Formula, Symmetry, Case, Method, Remark, Result
HfTa3C2, "C2/m, #12", -, rVV10, -, D(E) averaged from about 0.4 eV below to about 0.4 eV above EF 0.505 states/eV per atom
CrRhPtPd, P4mm, +3% biaxial strain in the (100) plane, DFT-PBEsol, -, D(E) averaged from about 0.4 eV below to about 0.4 eV above EF 1.041 states/eV per atom; maximum atom-resolved spin moment 1.851 Bohr magnetons; strain energy per atom 35.63 meV/atom; average of the two in-plane principal stresses (tension taken as positive) 12.90 GPa
Ta12AlSi5C6, "P-62m, #189", -, WC, -, D(E) averaged from about 0.4 eV below to about 0.4 eV above EF 0.359 states/eV per atom
ReWSe4, "P-3m1, #164", -, DFT (LDA), -, D(E) averaged from about 0.4 eV below to about 0.4 eV above EF 0.533 states/eV per atom
V8N, "P4_2/mnm, #136", -, DFT-HSE06, -, D(E) averaged from about 0.4 eV below to about 0.4 eV above EF 0.690 states/eV per atom
ZrCo6Ge6, "P6/mmm, #191", -, DFT-PBEsol, -, D(E) averaged from about 0.4 eV below to about 0.4 eV above EF 0.727 states/eV per atom
Ru3PtNi2, "Pmma, #51", -, DFT (LDA), -, D(E) averaged from about 0.4 eV below to about 0.4 eV above EF 1.448 states/eV per atom
Pb3Ag2Zn2P4, "P-3m1, #164", keeping the Ca3Ag2Zn2P4 lattice, DFT-HSE06, -, D(E) averaged from about 0.4 eV below to about 0.4 eV above EF 0.065 states/eV per atom
TiNbW2Al12, "Pmmm, #47", +1.5% axial strain along [100] at fixed cross-section, DFT-PBEsol, -, D(E) averaged from about 0.4 eV below to about 0.4 eV above EF 0.357 states/eV per atom; strain energy per atom 2.382 meV/atom; uniaxial stress (tension positive) 3.283 GPa
V6PdSn, "P3, #143", -, DFT-HSE06, -, D(E) averaged from about 0.4 eV below to about 0.4 eV above EF 0.737 states/eV per atom
HfZr5C6, "P6/mmm, #191", -, TM, -, D(E) averaged from about 0.4 eV below to about 0.4 eV above EF 0.398 states/eV per atom
L12 TiPd3, -, -, DFT-PBEsol, "doubtful: the average over energy may be far from the value at the Fermi level itself, and can even change the other way", D(E) averaged from about 0.4 eV below to about 0.4 eV above EF 0.884 states/eV per atom